aluminum telluride AlTe [R-3m] by HSE06 -> calculated smallest direct band-gap energy Eg,dir 2.24 eV, calculated band gap in the presence of spin-orbit coupling 1.49 eV, calculated smallest direct gap including spin–orbit coupling (SOC) 2.17 eV
CdKN3O6 [R3] by r2SCAN -> calculated smallest direct band-gap energy Eg,dir 2.68 eV